## hydroxylated rutile SnO2(110), with 4.7 terminal OH and 4.7 bridging OH per nm², Cl atom (in Cl3Hf; bonded to Hf; accepting an H bond from O; one of 3 alike) of the adsorbed product of the step O-H* + HfCl4 → O-HfCl3* + HCl, coverage 0.78 per nm²
PBEsol ΔSCF on r2SCAN+rVV10 geometries results
remark: not checked against measurements; the product may have lower forms
Cl 2p3/2 core-level shift (CLS) from the line of Cl bound to Hf in gas-phase HfCl₄: -2.38 eV

## AlN(0001) with 75% F coverage relative to the top-layer Al sites, Cl atom (bonded to Al of the surface) of reacted AlCl3 (split into AlCl2 (on Al and F) and Cl (on Al)), surface coverage 1.00 nm⁻²
PBEsol ΔSCF on r2SCAN+rVV10 geometries results
remark: not checked against measurements; the slab has an unscreened polarization field; other products may be lower
Cl 2p3/2 core-level shift (CLS) from the line of Cl bound to Al in gas-phase AlCl₃: -1.86 eV